According to r²SCAN+rVV10, a free-standing (111) film of 2 cation layers cut from polar orthorhombic (Pca21) HfO2 (polar axis c, with 1 × (OH⁻ added on the positive face and H⁺ added on the negative face) per 45 Å² cell) (remark: not checked against measurements) has a mean bond length of O bound to 2 cations (at the polarization's negative face) of 2.00 Å, a mean Bader charge of O bound to 2 cations (at the polarization's negative face) of -1.28 e, a mean bond length of O bound to 3 cations (at the polarization's negative face) of 2.14 Å, a mean Bader charge of O bound to 3 cations (at the polarization's negative face) of -1.33 e, a mean bond length of O bound to 4 cations (at the polarization's negative face) of 2.18 Å and a mean Bader charge of O bound to 4 cations (at the polarization's negative face) of -1.32 e. At the r²SCAN+rVV10 level, a slab model of the orthorhombic Pca21 Hf0.5Zr0.5O2 (001) surface (free-standing, 6 cation layers) (alternating hafnium and zirconium planes, polar c axis, 2 H2O taken up for every 26 Å² of each face, faces designated by the polarization as cut) (remark: not checked against measurements; the film left that phase as it relaxed, and what it became depends on the search) shows a mean bond length of O bound to 2 cations (at the polarization's positive face) of 2.01 Å, a mean Bader charge of O bound to 2 cations (at the polarization's positive face) of -1.26 e, a mean bond length of O bound to 4 cations (at the polarization's positive face) of 2.18 Å, a mean Bader charge of O bound to 4 cations (at the polarization's positive face) of -1.36 e, a mean bond length of OH bound to 1 cation (at the polarization's positive face) of 2.10 Å and a mean Bader charge of OH bound to 1 cation (at the polarization's positive face) of -0.67 e. According to r²SCAN+rVV10, a slab model of the orthorhombic Pca21 ZrO2 (101) surface (free-standing, 8 cation layers) (polar axis c, with 1 × (O²⁻ added on the positive face and O²⁻ taken off on the negative face) per 37 Å² cell) (remark: not checked against measurements) has a mean bond length of O bound to 2 cations (at the polarization's positive face) of 2.01 Å, a mean Bader charge of O bound to 2 cations (at the polarization's positive face) of -1.27 e, a mean bond length of O bound to 3 cations (at the polarization's positive face) of 2.15 Å and a mean Bader charge of O bound to 3 cations (at the polarization's positive face) of -1.33 e.